Simulation summary

HSE06@PBE run on Ba2SnGeSe4, sheet (remark: doubtful) finished: E_vac − E_CBM = 2.46 eV